Computed values

Ni1 Rh2 V1 in P4/mmm by HSE06 hybrid DFT => Debye temperature from elastic constants 481.8 K
HfZrO4 in Cmmm, +1% biaxial strain in the (100) plane by PBE0 => computed band gap 5.99 eV
B1 Mg2 Pt4 Zn2 in I4/mmm by DFT-LDA => mean density of states in a window of roughly ±0.2 eV centred on EF 0.284 states/eV per atom
SmIrPt in Imma by SevenNet-l3i5 (machine-learned potential) => mean atomic volume 19.1 Å3/atom
As2 B1 In2 N1 in P3m1 by RPA@r²SCAN => formation energy per atom 0.04 eV per atom
Ga1 Rh1 V2 in P4/mmm by DFT (PBEsol) => formation energy per atom -0.35 eV per atom
V3Se2 in I4/mmm by DFT-LDA => mean density of states in a window of roughly ±0.2 eV centred on EF 0.632 states/eV per atom
As1 In3 N2 in P3m1 by r2SCAN meta-GGA => softest optical mode frequency at q = 0 (negative if unstable) 27.35 cm^-1